1. Li₂BiSbO₆ in R3: r2SCAN meta-GGA theoretical electronic band gap 2.3 eV
2. Cs₂NaNiPd₂RhTe₆ in C2/m: HSE06 hybrid DFT theoretical electronic band gap 1.1 eV